Simulation summary

Compound	Symmetry	Functional	Remark	Net magnetic moment [μB/atom]
tetragonal ZnCrTiSe₃S	P4₁	HSE06+D3	-	0.57
orthorhombic Al₄SiC₄	Pnma	r2SCAN	-	0.00
Y7B	P21	r2SCAN	-	0.50
monoclinic Ba₂LuO₅	P2/c	r2SCAN	the magnetic order is undecided	0.06
cubic KFe₅O₈	P4₃32	r²SCAN+U	-	0.36
rhombohedral CuW₂O₆	R32	r2SCAN	-	0.00
tetragonal KSbN₂	I4̄2d	r²SCAN+rVV10	-	0.00
monoclinic Fe₂Au₅As₃	Pm	r²SCAN+rVV10	the magnetic order is undecided	0.19
hexagonal MoMnIr₆	P6̄m2	r2SCAN	-	0.00
rhombohedral PdTiO₃	R3̄	r²SCAN+U	-	0.00
orthorhombic InGe₃N₅	Pca2₁	r2SCAN	-	0.00
rhombohedral BaHf(BO₃)₂	R3̄c	PBE0	-	0.00
monoclinic PbGeO₄	P2/c	r2SCAN	-	0.00
monoclinic RbSmGaH₇	P2₁/c	r2SCAN	4f moments left out	0.00
rhombohedral La₂Ni₁₇	R3̄m	r2SCAN	-	0.46
hexagonal YMgPd	P6̄2m	r2SCAN	-	0.00